DFT results

1. tetragonal ZnP2(001) with a monoclinic BiVO4(010) overlayer: r2SCAN+rVV10 with HSE06 band edges Ev(BiVO4) - Ev(ZnP2) -1.96 eV, Ec(BiVO4) - Ec(ZnP2) -0.950 eV
2. cubic Ir(111)/trigonal SiO2(01-11) contact, fit 2: r2SCAN+rVV10 with HSE06 band edges (remark: this method failed a lab check: a barrier's change between two metals on one substrate) electron Schottky barrier 4.30 eV, hole Schottky barrier 3.56 eV
3. cubic BAs(110) with a cubic Si(111) overlayer: r2SCAN+rVV10 with HSE06 band edges Ev(Si) - Ev(BAs) 0.158 eV, Ec(Si) - Ec(BAs) -0.481 eV
4. WSSe on WSe2: r2SCAN+rVV10 with HSE06 band edges (remark: this method failed a lab check: barrier for holes) Ev(WSe2) - Ev(WSSe) -0.0113 eV
5. tetragonal ZrO2(001) with a cubic LiCl(100) overlayer, fit 2: r2SCAN+rVV10 with HSE06 band edges Ev(LiCl) - Ev(ZrO2) 0.861 eV, Ec(LiCl) - Ec(ZrO2) 3.06 eV
6. orthorhombic BaMgF4(010) covered by cubic MgAl2O4(110): r2SCAN+rVV10 work of separation (WoS) 0.999 J m-2, smallest cross-interface atomic separation 1.82 Å, interface dipole 0.838 eV
7. Si(110) covered by ZrN: r2SCAN with HSE06 band edges (remark: this method failed a lab check: a barrier's change between two nitrides or other such compounds on Si or Ge) electron Schottky barrier 0.518 eV, hole Schottky barrier 0.601 eV
8. Fm-3m Co2MnSi(110) on Fm-3m BaO(100): r2SCAN+rVV10 (remark: this method failed a lab check: work of separation) work of separation (WoS) 0.929 J m-2
9. tetragonal AlGaAs2(100) [zincblende (110)] covered by tetragonal ZnSnP2(110): r2SCAN+rVV10 work of separation (WoS) 1.97 J m-2, smallest cross-interface atomic separation 2.35 Å, interface dipole 0.112 eV
10. cubic Pt(100)/tetragonal Ca4P2O(001) contact: r2SCAN+rVV10 with HSE06 band edges (remark: this method failed a lab check: a barrier's change between two metals on one substrate) electron Schottky barrier 0.419 eV, hole Schottky barrier 1.62 eV
11. trigonal AlPO4(10-10) with a rhombohedral GaF3(01-12) overlayer, fit 2: r2SCAN+rVV10 with HSE06 band edges Ev(GaF3) - Ev(AlPO4) -1.11 eV, Ec(GaF3) - Ec(AlPO4) -1.19 eV
12. barium titanium oxide Ba3TiO6 [P3_1]: a learned potential, on a structure that the potential relaxed and DFT didn't V_MLIP (MLIP-relaxed geometry, not DFT-relaxed) 18.26 A^3/atom, MLFF formation energy E_form of the MLFF-optimised structure without DFT re-optimisation -2.897 eV per atom, machine-learned force field energy above the hull of competing phases (MLFF-optimised geometry, not optimised by DFT) 92 meV/atom